Calculated properties

missing O atom with H added, near the boundary of amorphous Al<sub>2</sub>O<sub>3</sub> on amorphous InGaZnO<sub>4</sub>, a-Al<sub>2</sub>O<sub>3</sub> side of interface 1, d = 2.0 Å
functional: HISS
remark: one site in one model; not checked against measurements
E<sub>bind</sub> of H (isolated-atom reference, positive = stable against loss of the atom), same charge +1 with and without the atom: 3.73 eV

gas-phase dissociative ionization e⁻ + NiCl2(cod) → NiCl2 + cod⁺ + 2 e⁻, cod: 1,5-cyclooctadiene
functional: PBE0-D3(BJ)//ωB97X-D3(BJ)
remark: not checked against measurements
reaction threshold energy from thermochemistry at 0 K: 9.60 eV

NH<sub>2</sub>* → NH* + H* step on an Mo(110) surface pre-dosed with 12.5 NH per nm², surface cell area 1.12 nm²
functional: rev-vdW-DF2
remark: not checked against measurements; the layer rearranges into a higher form than its reference, and a lower one may exist
surface reaction energy ΔE, each adsorbate in its own cell: -0.35 eV

decomposition of adsorbed CH<sub>2</sub>C(O)O to adsorbed CH<sub>2</sub> and adsorbed CO<sub>2</sub> on the Ru(0001) surface
functional: optB88-vdW//rev-vdW-DF2
remark: the same calculation in rev-vdW-DF2 missed its lab check
forward activation barrier from the adsorbed reactant: 1.19 eV

pristine α-Al<sub>2</sub>O<sub>3</sub>(0001), C atom (in CF; bonded to F, and to O and Al of the surface) of reacted CF2 (split into CF (on Al and O) and F (on Al)), at a coverage of 0.73/nm²
functional: r2SCAN on r2SCAN+rVV10 geometries
remark: other products may be lower; less sure, as electrons probably drifted into a level that the hole pulls down
net Bader charge of the core-ionized carbon atom, core-hole charge included: 0.58 e
core-hole-induced increase in the adsorbate's Bader electron count (overestimates CT): 1.19

a free-standing (100) film of 8 cation layers cut from anatase (I41/amd) TiO2, 2×1 cell, with 7 H2O taken up on each face per 72 Å² cell
functional: r2SCAN+rVV10
remark: not checked against measurements
⟨d<sub>M</sub>–OH⟩ for surface μ_2-OH: 2.00 angstrom
mean QTAIM charge of surface OH with 2 nearest-neighbour cations: -0.61 e
mean Bader charge on H<sub>2</sub>O at the surface with no bonds to cations: 0.01 e
average M–H<sub>2</sub>O bond length for surface H<sub>2</sub>O coordinated to 1 cation: 2.20 angstrom
average net charge from Bader analysis of surface H<sub>2</sub>O coordinated to 1 metal center: 0.02 e

stack of MoSe2, MoSe2 and WSe2 (bottom to top) in AbA BaB CbC stacking, sites labeled bottom to top, uppercase for anions and lowercase for cations, strained to the same lattice parameter
functional: rev-vdW-DF2 with spin-orbit coupling
remark: not checked against measurements
K-point valence band edge referenced to the upper vacuum level: -5.090 eV
VBM weight on layer 1 from the bottom: 0.00 %
VBM weight on layer 2 from the bottom: 0.00 %
VBM weight on layer 3 from the bottom: 100 %
conduction-band minimum (CBM) located 0.56 of the way from Γ to K, measured from the upper-surface vacuum level: -4.149 eV
CBM weight on layer 1 from the bottom: 32 %

Ga<sub>2</sub>O<sub>3</sub> (gallium sesquioxide) in No. 12, β-Ga2O3 structure, b < c < a, β = 104°, uniaxial compression along [010], all other stress components relaxed
functional: r²SCAN
remark: past the first instability in r2SCAN
energy increase ΔE over the unstrained state at 24% compressive strain: 941.3 meV atom⁻¹
energy increase ΔE over the unstrained state at 26% compressive strain: 1169.8 meV atom⁻¹
energy increase ΔE over the unstrained state at 28% compressive strain: 1441.0 meV atom⁻¹
energy increase ΔE over the unstrained state at 30% compressive strain: 1760.3 meV atom⁻¹

amorphous InGaZnO4 (cooled at 3 K/ps), H atom (neighbours Zn at 1.69 Å (which has 3 O), Zn at 1.87 Å (4 O), In at 2.18 Å (5 O); nearest O at 2.42 and 2.58 Å) at interstitial H (charge -1; as H on metal; nearest metals Zn at 1.7 Å, Zn at 1.9 Å, In at 2.2 Å, Ga at 2.7 Å and Ga at 3.1 Å)
functional: LAK on r2SCAN geometries
remark: such values missed their lab check, which had only other elements; a learned potential made the glass; usually not the lowest form at this charge; includes a lasting rearrangement of the glass
quadrupolar coupling C_Q(²H): 0.041 MHz
EFG asymmetry parameter η: 0.75

N vacancy at the 180° domain wall on (21-30) in wurtzite GaN, IDB*, kink density 1 per 2.5 cells, wall displacement via kink migration, charge +3, wall coverage one defect per 87 Å²
functional: HSE06 on r2SCAN+rVV10 geometries
remark: not checked against measurements; one structure has almost no gap; an electronic state is unsure; uncorrected for its images' field, which can attract the wall
energy barrier for the domain wall to step through the defect in the easier direction: 0.476 eV
domain-wall step barrier through the defect, harder direction: 0.491 eV
overall DW propagation barrier across the defect site (easier direction): 2.329 eV
E<sub>a</sub> for domain-wall motion past the defect (overall, hard direction): 2.731 eV

DEA reaction of an isolated Rh(NH<sub>2</sub>) molecule yielding Rh⁻ and neutral NH<sub>2</sub>
functional: CCSD(T)//ωB97X-D3(BJ)
remark: not checked against measurements; an atom's spin-orbit lowering may be too small
reaction threshold energy from thermochemistry at 0 K: 1.41 eV

reaction AlCpI2* → AlI2* + (Cp)* on Al-terminated Al3Ti(110)
functional: r2SCAN+rVV10//rev-vdW-DF2
remark: the same calculation in rev-vdW-DF2 missed its lab check
forward activation barrier from the adsorbed reactant: 0.50 eV
E<sub>a</sub>,app (from the gas-phase reactant): -1.86 eV